Calculated properties

Formula  Space group  System  Theory  Remark  Result
NH3 adsorbed on bare rutile TiO2(110)  -  coverage 0.87 per nm², intact  ωB97M-V//r2SCAN+rVV10  depends on the slab's thickness  energy of adsorption, negative when adsorption is favorable -1.43 eV
O interstitial near the amorphous Al2O3/amorphous InGa3Zn2O8 interface  -  6.4 Å into the amorphous InGa3Zn2O8 from interface 2, bonded to 1 O at charge +2, bonded to 1 Ga + 2 In + 1 Zn at charge -2  HSE06  one site in one model; a metastable level; the glass itself may hold the carrier; the defect moves or rebonds away from this site; this method missed its lab check  thermodynamic transition level ε(0/-1) relative to the valence band maximum of amorphous InGa3Zn2O8 2.23 eV; trap level (0/-1) below E_C of a-InGa3Zn2O8 0.63 eV; thermodynamic transition level ε(0/-1) relative to the valence band maximum of amorphous Al2O3 1.81 eV; trap level (0/-1) below E_C of a-Al2O3 3.62 eV
the reaction CO* → C* + O* on N-terminated ε-TaN(10-11)  -  -  optB88-vdW//rev-vdW-DF2  the same calculation in rev-vdW-DF2 missed its lab check  activation energy from the adsorbed reactant 0.67 eV; TS energy vs. gas-phase reactant -1.27 eV
bare Cu(100)  -  ordered monolayer of the carboxylic acid C7H6O2 (R-COOH → RCOO* + ½ H2, R = phenyl), 5.26 molecules per nm², 2 per cell  rev-vdW-DF2  this kind of calculation missed its lab check; such changes were mostly too negative  ΔWF upon coating -1.28 eV
addition reaction MoO2Br2 + NH3 → Mo(NH2O)(OH)Br2 in the gas phase  -  -  ωB97X-D3(BJ)  -  transition-state entropy at 298 K and 1 bar (relative to the separated reactants, triplet path, step 2 of 2) -141.8 J/(mol K); zero-point contribution to the transition-state enthalpy (relative to the separated reactants, triplet path, step 2 of 2) 6.1 kJ/mol
D022 Pd3Ta  I4/mmm  DFT-r2SCAN optimised crystal structure  HSE06 + Boltzmann transport with a constant mean free path  the same calculation in r2SCAN missed its lab check  initial slope dρ_H/dB of the ordinary Hall resistivity for B ∥ a at 295 K (negative if electron-like) 2.28 ×10⁻¹⁰ m³/C; weak-field ordinary Hall constant at 295 K for a c-axis field (positive if hole-like) 1.41 ×10⁻¹⁰ m³/C; direction-averaged ordinary low-field Hall coefficient R_H at 295 K (negative for electrons) 1.99 ×10⁻¹⁰ m³/C
gas-phase reaction LaCl3(C2H4) → LaCl3 + C2H4  -  -  a collision-limit estimate on r2SCAN-D4//PBE0-D3(BJ)  not checked against measurements  log10 of an upper bound on the high-pressure rate constant in s⁻¹ at 200 °C 9.5; log10 of an upper bound on the high-pressure rate constant in s⁻¹ at 300 °C 10.7; log10 of an upper bound on the high-pressure rate constant in s⁻¹ at 400 °C 11.5
4H-SiC  P63mc  vacancy on C's site, 4H polytype, hexagonal (h) C site, charge +2  HSE06  from a small supercell, whose images affect the defect strongly; a lower structure may have been missed; this charge state may not be the stable one  vacancy–Si distance (3 nearest Si atoms) 1.99 Å; radial distance r from the vacancy to its 4th nearest silicon atom 2.04 Å